{"compound": "Pb3Se5TeZn3", "space_group": "P3m1, no. 156", "method": "PET-OMAD-S (machine-learned potential)", "energy of formation [eV/atom]": -0.4}
{"compound": "Hf3N", "space_group": "R-3c, no. 167", "method": "DFT-HSE06", "energy of formation [eV/atom]": -1.0}
{"compound": "Hf2AlN MAX phase", "space_group": "P63/mmc", "method": "r²SCAN+rVV10", "energy of formation [eV/atom]": -1.3}
{"compound": "BaZrP2O8", "space_group": "P-3m1", "method": "DFT (LDA)", "energy of formation [eV/atom]": -3.2}
{"compound": "Ag2InY3", "space_group": "P4/mmm, no. 123", "method": "r²SCAN+SOC", "energy of formation [eV/atom]": -0.5}
{"compound": "LaNPZn", "space_group": "R3m, no. 160", "method": "MACE-MPA-0 (machine-learned potential)", "remark": "doubtful: it relaxed to a cell whose proportions differ from the given one's by over 8%", "energy of formation [eV/atom]": -0.7}
{"compound": "AlAs3Ga3N", "space_group": "Pm, no. 6", "method": "DFT-HSE06", "energy of formation [eV/atom]": -0.4}
{"compound": "BiInO3", "space_group": "R3c, no. 161", "method": "DFT-HSE06", "remark": "doubtful: it includes the strain energy of another functional's geometry", "energy of formation [eV/atom]": -1.4}
{"compound": "Ga2La2Sc", "space_group": "Immm, no. 71", "method": "DFT-HSE06", "energy of formation [eV/atom]": -0.5}
{"compound": "Bi2CdN8P2Zn3", "space_group": "P1, no. 1", "method": "DFT-r2SCAN", "energy of formation [eV/atom]": -0.1}
{"compound": "Pb4SnTe7Zn2", "space_group": "R3m, no. 160", "method": "DFT-r2SCAN", "energy of formation [eV/atom]": -0.4}
{"compound": "STeTi", "space_group": "P-6m2, no. 187", "method": "DFT (LDA)", "remark": "doubtful: it includes the strain energy of another functional's geometry", "energy of formation [eV/atom]": -0.9}
{"compound": "CuPd2Sc3", "space_group": "P4/mmm, no. 123", "method": "DFT-HSE06", "energy of formation [eV/atom]": -0.8}
{"compound": "Ge3Si7", "space_group": "I-4m2, no. 119", "method": "DFT-PBEsol", "energy of formation [eV/atom]": 0.0}
{"compound": "RhV", "space_group": "Cmmm, no. 65", "method": "BEEF-vdW", "remark": "doubtful: it includes the strain energy of another functional's geometry", "energy of formation [eV/atom]": -0.4}
{"compound": "HfZrSi4C6", "space_group": "Cm", "method": "PET-MAD-S 1.6 (machine-learned potential)", "energy of formation [eV/atom]": -0.2}
{"compound": "SiTi3", "space_group": "Pm-3m, no. 221", "method": "DFT-HSE06", "remark": "doubtful: it includes the strain energy of another functional's geometry", "energy of formation [eV/atom]": -0.4}
{"compound": "pyrochlore Lu2Hf2O7", "space_group": "Fd-3m", "method": "DFT-r2SCAN", "energy of formation [eV/atom]": -3.8}
{"compound": "CaWS4", "space_group": "I41/a", "method": "DFT-HSE06", "energy of formation [eV/atom]": -0.9}
{"compound": "AuGaIn2", "space_group": "R3m, no. 160", "method": "DFT-PBEsol", "energy of formation [eV/atom]": -0.1}
{"compound": "Al4InLa2Sn3", "space_group": "Amm2, no. 38", "method": "DFT (LDA)", "energy of formation [eV/atom]": -0.3}
{"compound": "MgV2Rh3", "space_group": "P4/mmm", "method": "DFT-PBEsol", "energy of formation [eV/atom]": -0.4}
{"compound": "BeSe3Te2Zn4", "space_group": "Imm2, no. 44", "method": "PET-OMat-S (machine-learned potential)", "energy of formation [eV/atom]": -0.6}
{"compound": "Au4Bi2PSb", "space_group": "I-4, no. 82", "method": "MACE-MPA-0 (machine-learned potential)", "energy of formation [eV/atom]": 0.0}